DFT results

crystal, case, functional, remark, result
a-InGaZnO (In:Ga:Zn = 2:1:1), "In atom (bonded to 6 O at 2.05 to 2.31 Å), defect-free, melt-quenched sample 7", LAK on r2SCAN geometries, "such values missed their lab check, which had only other elements; a learned potential made the glass", quadrupole coupling C_Q of ¹¹⁵In -292 MHz
amorphous oxide of In and Zn in the atomic ratio 2:1, "In atom (bonded to 6 O; 3.93 Å from the defect) at interstitial H (charge +1; as a hydroxyl; nearest metals Zn at 2.4 Å, Zn at 2.5 Å, In at 2.6 Å, In at 2.7 Å and In at 2.9 Å)", r²SCAN, "such values missed their lab check, which had only other elements; a learned potential made the glass", quadrupole coupling C_Q of ¹¹⁵In -212 MHz; field-gradient asymmetry η 0.77
amorphous oxide of In and Ga in the atomic ratio 1:2, "In atom (bonded to 5 O; 2.15 Å from the defect) at an O vacancy (charge 0; the missing O was bonded to 4 In; nearest metals In at 1.9 Å, In at 2.1 Å, In at 2.2 Å, Ga at 3.3 Å and In at 3.6 Å)", HSE06 on r2SCAN geometries, "such values missed their lab check, which had only other elements; a learned potential made the glass", quadrupole coupling C_Q of ¹¹⁵In -162 MHz
a-InGaZnO (In:Ga:Zn = 3:1:2), "In atom (bonded to 5 O at 2.02 to 2.27 Å), defect-free, melt-quenched sample 6", r²SCAN, "such values missed their lab check, which had only other elements; a learned potential made the glass", quadrupole coupling C_Q of ¹¹⁵In -329 MHz; field-gradient asymmetry η 0.41
a-InGaZnO (In:Ga:Zn = 2:1:3), "In atom (bonded to 5 O at 2.09 to 2.18 Å) (the lower in coupling of 2 such), defect-free, melt-quenched sample 2", HSE06 on r2SCAN geometries, "such values missed their lab check, which had only other elements; a learned potential made the glass", quadrupole coupling C_Q of ¹¹⁵In 202 MHz
amorphous In-Ga-Zn oxide (In:Ga:Zn = 10:1:1), "In atom (bonded to 5 O; 2.55 Å from the defect) at interstitial H (charge -1; as a hydroxyl; nearest metals In at 2.5 Å, In at 2.6 Å, In at 2.8 Å, In at 2.8 Å and Zn at 3.4 Å)", LAK on r2SCAN geometries, "such values missed their lab check, which had only other elements; a learned potential made the glass; it may ionize in a larger cell; metals trap two of the electrons, and in HSE06 such forms are almost never as stable as charge +1", quadrupole coupling C_Q of ¹¹⁵In 132 MHz
amorphous oxide of In and Ga in the atomic ratio 3:1, "In atom (bonded to 6 O at 2.07 to 2.38 Å), defect-free, melt-quenched sample 2", HSE06 on r2SCAN geometries, "such values missed their lab check, which had only other elements; a learned potential made the glass", quadrupole coupling C_Q of ¹¹⁵In 120 MHz
a-InGaZnO (In:Ga:Zn = 1:1:2), "In atom (bonded to 6 O; 3.70 Å from the defect) at interstitial H (charge -1; as H on metal; nearest metals Zn at 1.7 Å, Zn at 1.8 Å, Ga at 2.2 Å, Zn at 2.9 Å and Zn at 3.1 Å)", r²SCAN, "such values missed their lab check, which had only other elements; a learned potential made the glass; usually not the lowest form at this charge; includes a lasting rearrangement of the glass", quadrupole coupling C_Q of ¹¹⁵In 354 MHz; field-gradient asymmetry η 0.74
a-InGaZnO (In:Ga:Zn = 1:2:1), "In atom (with a share of the trapped electrons; neighbours O at 2.09, 2.10, 2.17 and 2.62 Å; nearest metal In at 2.73 Å; 3.89 Å from the defect) at an O vacancy holding one H (charge -1; as H on metal; the missing O was bonded to 1 Ga and 3 Zn; nearest metals Zn at 1.7 Å, Zn at 1.8 Å, Zn at 2.3 Å, Ga at 2.8 Å and In at 3.5 Å)", HSE06 on r2SCAN geometries, "such values missed their lab check, which had only other elements; a learned potential made the glass; metals trap two of the electrons, and in HSE06 such forms are almost never as stable as charge +1", quadrupole coupling C_Q of ¹¹⁵In 353 MHz; field-gradient asymmetry η 0.83
a-InGaZnO (In:Ga:Zn = 4:2:3), "In atom (bonded to 5 O; 3.76 Å from the defect) at an O vacancy (charge +2; the missing O was bonded to 1 Ga and 2 Zn; nearest metals Zn at 2.0 Å, Ga at 2.1 Å, Zn at 2.3 Å, In at 3.5 Å and Ga at 3.6 Å)", HSE06 on r2SCAN geometries, "such values missed their lab check, which had only other elements; a learned potential made the glass", quadrupole coupling C_Q of ¹¹⁵In 279 MHz
amorphous InGaZnO4 (a-InGaZnO4), "In atom (bonded to 5 O; 2.98 Å from the defect) at an O vacancy (charge +2; the missing O was bonded to 1 In, 1 Ga and 1 Zn; nearest metals In at 2.1 Å, Ga at 2.3 Å, Zn at 2.4 Å, In at 3.0 Å and In at 3.4 Å)", HSE06 on r2SCAN geometries, "such values missed their lab check, which had only other elements; a learned potential made the glass", quadrupole coupling C_Q of ¹¹⁵In 256 MHz
a-InGaZnO (In:Ga:Zn = 2:1:2), "In atom (bonded to 5 O; to 6 O without the defect; 2.44 Å from the defect) at an O vacancy (charge 0; the missing O was bonded to 3 In and 1 Ga; nearest metals Ga at 1.6 Å, In at 1.9 Å, In at 2.4 Å, In at 2.4 Å and Ga at 3.5 Å)", LAK on r2SCAN geometries, "such values missed their lab check, which had only other elements; a learned potential made the glass", quadrupole coupling C_Q of ¹¹⁵In 113 MHz
amorphous oxide of In and Zn in the atomic ratio 1:2, "In atom (bonded to 4 O; to 5 O without the defect; 2.40 Å from the defect) at an O vacancy (charge +2; the missing O was bonded to 3 In and 2 Zn; nearest metals Zn at 2.2 Å, In at 2.4 Å, In at 2.4 Å, Zn at 2.4 Å and In at 2.6 Å)", HSE06 on r2SCAN geometries, "such values missed their lab check, which had only other elements; a learned potential made the glass; the sign means little, as η is near 1", quadrupole coupling C_Q of ¹¹⁵In 192 MHz
a-InGaZnO (In:Ga:Zn = 3:2:1), "In atom (bonded to 5 O at 2.07 to 2.23 Å), defect-free, melt-quenched sample 1", r2SCAN with semicore states, "such values missed their lab check, which had only other elements; a learned potential made the glass; the sign means little, as η is near 1", quadrupole coupling C_Q of ¹¹⁵In 278 MHz
amorphous oxide of In and Zn in the atomic ratio 1:5, "In atom (bonded to 5 O at 2.09 to 2.22 Å), defect-free, melt-quenched sample 2", r2SCAN with semicore states, "such values missed their lab check, which had only other elements; a learned potential made the glass", quadrupole coupling C_Q of ¹¹⁵In 140 MHz
a-InGaZnO (In:Ga:Zn = 2:2:1), "In atom (bonded to 6 O at 2.16 to 2.34 Å), defect-free, melt-quenched sample 5", HSE06 on r2SCAN geometries, "such values missed their lab check, which had only other elements; a learned potential made the glass", quadrupole coupling C_Q of ¹¹⁵In 145 MHz
amorphous oxide of In and Zn in the atomic ratio 5:1, "In atom (bonded to 6 O; 3.88 Å from the defect) at interstitial H (charge -1; as H on metal; nearest metals In at 1.9 Å, In at 2.0 Å, In at 2.2 Å, In at 3.2 Å and Zn at 3.3 Å)", r²SCAN, "such values missed their lab check, which had only other elements; a learned potential made the glass; usually not the lowest form at this charge", quadrupole coupling C_Q of ¹¹⁵In 148 MHz; field-gradient asymmetry η 0.75
a-InGaZnO (In:Ga:Zn = 3:1:1), "In atom (bonded to 6 O; 3.08 Å from the defect) at interstitial H (charge +1; as a hydroxyl; nearest metals Zn at 2.4 Å, In at 2.6 Å, Ga at 2.7 Å, In at 3.1 Å and In at 3.1 Å)", r²SCAN, "such values missed their lab check, which had only other elements; a learned potential made the glass", quadrupole coupling C_Q of ¹¹⁵In 272 MHz; field-gradient asymmetry η 0.54
amorphous oxide of In and Zn in the atomic ratio 1:3, "In atom (bonded to 5 O at 2.06 to 2.16 Å), defect-free, melt-quenched sample 4", r²SCAN, "such values missed their lab check, which had only other elements; a learned potential made the glass", quadrupole coupling C_Q of ¹¹⁵In 252 MHz; field-gradient asymmetry η 0.83
a-InGaZnO (In:Ga:Zn = 5:1:6), "In atom (bonded to 5 O; 3.75 Å from the defect) at an O vacancy holding two H (charge +2; as one H on metal and a hydroxyl; the missing O was bonded to 1 In, 1 Ga and 1 Zn; nearest metals Zn at 1.7 Å, Ga at 2.0 Å, In at 2.8 Å, Zn at 3.3 Å and Zn at 3.3 Å)", LAK on r2SCAN geometries, "such values missed their lab check, which had only other elements; a learned potential made the glass", quadrupole coupling C_Q of ¹¹⁵In -221 MHz
amorphous oxide of In and Zn in the atomic ratio 1:1, "In atom (bonded to 6 O at 2.11 to 2.54 Å), defect-free, melt-quenched sample 1", r2SCAN with semicore states, "such values missed their lab check, which had only other elements; a learned potential made the glass", quadrupole coupling C_Q of ¹¹⁵In 280 MHz
amorphous In2O3 (a-In2O3), "In atom (bonded to 6 O at 2.19 to 2.32 Å), defect-free, melt-quenched sample 4", r²SCAN, "such values missed their lab check, which had only other elements; a learned potential made the glass", quadrupole coupling C_Q of ¹¹⁵In 96 MHz; field-gradient asymmetry η 0.54
a-InGaZnO (In:Ga:Zn = 2:3:1), "In atom (bonded to 5 O; 3.90 Å from the defect) at an O vacancy holding one H (charge -1; as H on metal; the missing O was bonded to 1 In and 2 Ga; nearest metals Ga at 1.8 Å, Ga at 1.8 Å, In at 2.1 Å, Ga at 3.6 Å and Ga at 3.6 Å)", r²SCAN, "such values missed their lab check, which had only other elements; a learned potential made the glass; it may ionize in a larger cell; metals trap two of the electrons, and in HSE06 such forms are almost never as stable as charge +1", quadrupole coupling C_Q of ¹¹⁵In -144 MHz; field-gradient asymmetry η 0.71
amorphous In-Ga-Zn oxide (In:Ga:Zn = 1:1:4), "In atom (bonded to 4 O and 1 H; to 5 O without the defect; 1.83 Å from the defect) at interstitial H (charge -1; as H on metal; nearest metals Zn at 1.7 Å, In at 1.8 Å, Zn at 2.6 Å, Ga at 3.2 Å and Zn at 3.2 Å)", HSE06 on r2SCAN geometries, "such values missed their lab check, which had only other elements; a learned potential made the glass; usually not the lowest form at this charge", quadrupole coupling C_Q of ¹¹⁵In -380 MHz